Calculated properties

r²SCAN with spin–orbit coupling predicts that Cl6Na2RbY (space group R3, no. 146) has a valence-band spin splitting of 16 meV and a spin splitting of the conduction band of 27 meV.

r²SCAN+U+rVV10 gives VF4 (space group Pnnm) a m_h* along c of 8.1 m0.

r²SCAN+rVV10 gives Na3La2PuS6 (space group C2/m) an average Na Bader charge of 0.86 e, an average La Bader charge of 1.90 e, an average Pu Bader charge of 1.83 e and an average S Bader charge of -1.37 e.

HSE06 with spin–orbit coupling predicts that cubic germanium monoselenide has an electron DOS effective mass of 0.27 m0, a CB effective density of states at 300 K of 3.5e+18 cm⁻³, an effective mass (holes) of 0.046 m0, a m_h* (DOS) of 0.10 m0 and an effective density of states in the valence band at 300 K of 8.5e+17 cm⁻³.

r²SCAN+rVV10 gives Br3FIn4 (space group Pmn21, no. 31) an E_form of -0.97 eV per atom.

r²SCAN+rVV10 shifted to the HSE06 gap gives CrSe4U (space group P2/m, no. 10) a n(589 nm) nearly ⊥ ab of 3.12, a refractive index for 589 nm light polarised at an angle of 10° to the a-axis of 3.88 and a refractive index n along [010] at λ = 589 nm of 4.10.

r2SCAN gives BaEu2O5Pt (space group P-4b2, no. 117) a Ba 5d partial density of states at the Fermi level per eV per Ba atom of 0.024, a Eu 5d partial density of states at the Fermi level per eV per Eu atom of 0.023, a Eu 4f partial density of states at the Fermi level per eV per Eu atom of 1.57, a Pt 5d partial density of states at the Fermi level per eV per Pt atom of 0.69 and an O 2p partial density of states at the Fermi level per eV per O atom of 0.20.

r²SCAN+rVV10 gives PdSe4Sn (space group P2/m, no. 10) a ρλ along the worst axis of 266 ×10⁻¹⁶ Ω m².